Computed values

Q: What does rev-vdW-DF2 give for BH3(ads) → BH2(ads) + H(ads) on Ru(0001) at a Cl precoverage of 6.9 nm⁻² (1.02 nm² cell) (remark: this method missed its lab check on clean surfaces' barriers; the saddle has no imaginary mode on a rigid slab; any barrier to entering the layer is left out; the saddle is mainly another motion than the bond's breaking)?
A: The apparent activation energy relative to the gas-phase reactant is -1.44 eV.

Q: What does PW6B95-D3(BJ)//ωB97X-D3(BJ) give for the protonolysis reaction BBr(OH)2(g) + H2O(g) → B(OH)3(g) + HBr(g) (remark: the same calculation in ωB97M-V missed its lab check on activation energies)?
A: The H(TS) − H(separated reactants) at 298 K on the singlet (S = 0) surface is 30.7 kJ/mol.